Calculated properties

crystal & case & theory & remark & adsorption energy (negative if bound) [eV] \\
\hline
TiI4 on α-quartz SiO2(0001) with 9.7 geminal silanols per nm² & coverage 0.70 per nm², intact & RPBE-D3//r2SCAN+rVV10 & the same calculation in r2SCAN+rVV10 missed its lab check & -0.47 \\